- Zn4RuY2 (space group P4/nmm), (001) surface plane, terminated by half a layer of Y over Y: r²SCAN mean in-plane tensile surface stress 1.5 N/m